- Au₄Ge₄Sr₃ in Immm: r²SCAN density of states at the Fermi energy 0.48 per eV per atom
- Mg₂NSnY in P4/mmm: r²SCAN C_abs/V of a small sphere in water (400–700 nm) 12 μm²/μm³, C_abs/V of a small sphere in water (700–1350 nm) 4.0 μm²/μm³